Calculated properties

CoFe3 [C2/m] by PBE → average nearest-neighbor distance at the 12-coordinate Co site 2.470 Å
Fe₅Co₂ [C2/m] by PBEsol → average nearest-neighbor distance at the 12-coordinate Co site 2.548 Å